DFT results

Q: What does r²SCAN give for F6 Li2 Sn1 [P3̄1m, no. 162]?
A: The mean electron effective mass is 0.82 electron masses.

Task: estimate the r²SCAN+U result for Ag2 Fe1 Np1 O6 [C2/m, no. 12].
Answer: mean electron effective mass 16.00 electron masses

Q: What does r²SCAN+rVV10 give for C₃₀H₃₀ClNO₆S [P1, no. 1]?
A: The mean electron effective mass is 15.00 electron masses.

Q: What does r²SCAN give for Br2 Ca3 O4 Te1 [Amm2, no. 38]?
A: The mean electron effective mass is 0.92 electron masses.

Task: estimate the r²SCAN+U result for Ra2MnMoO6 [Fm-3m].
Answer: mean electron effective mass 1.60 electron masses

Task: estimate the r²SCAN result for K3 O6 Rb2 Ru1 [C2/m, no. 12].
Answer: mean electron effective mass 7.30 electron masses

Q: What does r²SCAN give for Bi1 Cd3 Ga1 O6 [R3m, no. 160]?
A: The mean electron effective mass is 0.37 electron masses.

Q: What does r²SCAN+rVV10 give for CuPuH2Cl8 [P-1]?
A: The mean electron effective mass is 7.80 electron masses.

Q: What does r²SCAN give for Ba1 Nb4 O11 [P6₃22, no. 182]?
A: The mean electron effective mass is 2.90 electron masses.

Q: What does r²SCAN+rVV10 give for Na3Dy3SnSe8 [R-3m]?
A: The mean electron effective mass is 0.25 electron masses.

Q: What does r²SCAN give for C4 K1 N3 [P1̄, no. 2]?
A: The mean electron effective mass is 8.80 electron masses.

Task: estimate the r²SCAN+rVV10 result for Li1 Na2 Pa1 Se4 [P2/m, no. 10].
Answer: mean electron effective mass 9.60 electron masses

Q: What does r²SCAN give for Cs2 F7 Hg2 [P1̄, no. 2]?
A: The mean electron effective mass is 8.60 electron masses.

Task: estimate the r²SCAN result for Cs3 La1 O6 Sb2 [P3̄m1, no. 164].
Answer: mean electron effective mass 1.90 electron masses

Q: What does r²SCAN give for H5 Pt1 Rb3 [P4/mbm, no. 127]?
A: The mean electron effective mass is 1.10 electron masses.

Q: What does r²SCAN give for F1 O4 P1 Pu1 [Pnma, no. 62]?
A: The mean electron effective mass is 9.80 electron masses.

Q: What does r²SCAN+rVV10 give for Br2 Cl1 Cs6 H3 [C2/m, no. 12]?
A: The mean electron effective mass is 0.55 electron masses.

Task: estimate the r²SCAN+rVV10 result for α-Rb₂Te [Pnma, no. 62].
Answer: mean electron effective mass 0.27 electron masses

Task: estimate the r²SCAN result for Al7 S10 [R32, no. 155].
Answer: mean electron effective mass 0.95 electron masses

Q: What does r²SCAN+U give for Cr2 O12 S3 [P2₁/c, no. 14]?
A: The mean electron effective mass is 5.50 electron masses.

Task: estimate the r²SCAN+rVV10 result for In2 Mg3 S6 [P3m1, no. 156].
Answer: mean electron effective mass 0.31 electron masses

Task: estimate the r²SCAN+rVV10 result for Cs3Ho2ScTe6 [C2/m].
Answer: mean electron effective mass 0.52 electron masses

Task: estimate the r²SCAN+rVV10 result for C₁₂H₁₅Cl₂NO₂S [Cc, no. 9].
Answer: mean electron effective mass 28.00 electron masses

Q: What does r²SCAN give for K2 O6 Pd1 Rh2 [C2/m, no. 12]?
A: The mean electron effective mass is 3.90 electron masses.

Q: What does r²SCAN give for Na₂S₂O₆·2H₂O [Pnma, no. 62]?
A: The mean electron effective mass is 1.90 electron masses.

Task: estimate the r²SCAN+rVV10 result for Ag1 Cl8 Cu2 Pu1 [P1̄, no. 2].
Answer: mean electron effective mass 6.30 electron masses

Q: What does r²SCAN+rVV10 give for Rb3PrNd2S6 [C2/m]?
A: The mean electron effective mass is 0.56 electron masses.

Task: estimate the r²SCAN result for AgCr5S8 [P21/m].
Answer: mean electron effective mass 4.20 electron masses

Q: What does r²SCAN+rVV10 give for H4 Rb6 Se1 [Cmcm, no. 63]?
A: The mean electron effective mass is 1.30 electron masses.

Task: estimate the r²SCAN result for N6 Zn1 [C2, no. 5].
Answer: mean electron effective mass 1.60 electron masses

Task: estimate the r²SCAN result for N2 S1 Zr2 [P3̄m1, no. 164].
Answer: mean electron effective mass 0.44 electron masses

Task: estimate the r²SCAN+rVV10 result for Hg3 Se4 Tl2 [C2/c, no. 15].
Answer: mean electron effective mass 0.23 electron masses